When Lu-substituted wurtzite Al0.67Sc0.33N (4.17% cation-site substitution) (stress-free, one quasi-random Al30Sc16Lu2N48 cell) is calculated with HSE, the longitudinal sound speed along c at open circuit is 8.20 km/s. When wurtzite AlN with Zn on 16.7% of the cation sites and Zr on 16.7% of the cation sites ((0001) film at 0% biaxial strain, one quasi-random Al32Zn8Zr8N48 cell) is calculated with LDA (remark: not checked against measurements), the longitudinal sound speed along c at open circuit is 8.25 km/s. When wurtzite AlN alloyed with Zn and Ti at 16.7% and 16.7% of the cation sites, respectively ((0001) film at 0% biaxial strain, one quasi-random Al32Zn8Ti8N48 cell) is calculated with GGA-PBEsol (remark: not checked against measurements), the longitudinal sound speed along c at open circuit is 8.80 km/s. When wurtzite-type AlN with lanthanum on 8.33% of the cation sites, filling adjoining basal planes sequentially (stress-free, Al44La4N48 cell) is calculated with r²SCAN, the longitudinal sound speed along c at open circuit is 9.64 km/s. When wurtzite GaN with Li on 4.17% of the cation sites and Zr on 8.33% of the cation sites (stress-free, one quasi-random Ga42Zr4Li2N48 cell) is calculated with r2SCAN+rVV10 (remark: not checked against measurements), the longitudinal sound speed along c at open circuit is 7.59 km/s. We ran LDA on wurtzite Al0.75Sc0.25N doped with O (6.25% of anion sites), charge-compensated by cation vacancies (2.08% of cation sites) (stress-free, one quasi-random Al35Sc12N45O3 cell) and found that its longitudinal sound speed along c at open circuit is 9.10 km/s. We ran LDA on wurtzite GaN with Y on 8.33% of the cation sites ((0001) film at -3% biaxial strain, one quasi-random Ga44Y4N48 cell) (remark: not checked against measurements) and found that its longitudinal sound speed along c at open circuit is 7.91 km/s. When wurtzite AlN alloyed with Mg and Si at 16.7% and 16.7% of the cation sites, respectively ((0001) film at 0% biaxial strain, one quasi-random Al32Mg8Si8N48 cell) is calculated with GGA-PBEsol (remark: not checked against measurements), the longitudinal sound speed along c at open circuit is 10.40 km/s.